First-principles data

gaseous AlMe(OSiMe3), name: methyl(trimethylsiloxo)aluminium by ωB97M-V without VV10//ωB97X-D3(BJ) (remark: not checked against measurements) → static isotropic electronic polarizability α<sub>iso</sub> 17.6 Å^3
third intermediate in the aqueous cleavage of the Si-O bond of Si(OH)F2-OSiH3 (a cluster model of SiO2) by HF2⁻ with NH4⁺, 3 further explicit waters, etchant at 1 mol/L, its parts already together, associative path; at this point: adduct by ωB97M-V/SMD//B3LYP-D4 → Si-O Wiberg bond order (bond to the leaving group) 0.49, q<sub>IAO</sub>(central Si) 1.95 e, IAO-derived partial atomic charge on the O being displaced -0.97 e
gas-phase dissociation In(OAc)⁺ → In + OAc⁺ (rearranged) by ωB97M-V//ωB97X-D3(BJ) (remark: not checked against measurements) → fragmentation energy at 0 K 3.23 eV
bare (110)-oriented tungsten surface, O atom (in C5O5W; bonded to C, and to 2 W of the surface) of reacted W(CO)6 (split into C5O5W (on W) and CO (on W)), adsorbed at an areal density of 0.88/nm² by RPBE ΔSCF on r²SCAN+rVV10 geometries (remark: its lab check passed, but had no case like this; other products may be lower) → O 1s core-electron binding energy (CEBE) from E<sub>F</sub> on a scale anchored to one measured line 531.39 eV
Si substituting for Mo at the coincidence interface of tetragonal MoSi2(110) with Si-terminated 3C-SiC(111), one antisite atom per 0.71 nm², matched at 4:9 surface cells, rotated by 0.1°, SiC strained by -2% and -2.3% by r2SCAN meta-GGA (remark: not checked against measurements; an idealized interface, with no sites tried inside the SiC) → solute segregation energy to the energetically preferred site from a substitutional site in bulk MoSi<sub>2</sub> (negative if bound) -3.78 eV
MoOCl<sub>4</sub>* → MoOCl<sub>3</sub>* + Cl* on Mo(110) precovered with 3.6 C<sub>2</sub>H<sub>5</sub>/nm², surface cell area 1.12 nm² by optB88-vdW//rev-vdW-DF2 (remark: the same calculation in rev-vdW-DF2 missed its lab check on clean surfaces' barriers; the layer rearranges into a higher form than its reference, and a lower one may exist; an adsorbed state may be short-lived; it may split as it lands) → transition-state energy relative to the adsorbed reactant 0.06 eV
H_ads on C54-TiSi<sub>2</sub>(111) with Si termination and a preadsorbed Si areal density of 18.4 nm⁻², surface cell area 1.36 nm² by rev-vdW-DF2 (remark: the surface itself rearranges; the layer rearranges into a lower form than its reference; an adsorbed state may be short-lived; the layer is metastable) → d(H_ads–Si_surf), shortest 1.50 Å
rammelsbergite (NiAs<sub>2</sub>), geometry optimized at the r²SCAN level, axis convention c < a < b by DFT (PBEsol) → Sharvin conductance per unit area through the (001) plane 0.538 ×10¹⁵ S/m², Sharvin conductance per unit area through the (100) plane 0.493 ×10¹⁵ S/m², Sharvin conductance per unit area through the (010) plane 0.478 ×10¹⁵ S/m², Sharvin conductance per unit area through the (110) plane 0.488 ×10¹⁵ S/m², Sharvin conductance per unit area through the (101) plane 0.553 ×10¹⁵ S/m², Sharvin conductance per unit area through the (011) plane 0.529 ×10¹⁵ S/m²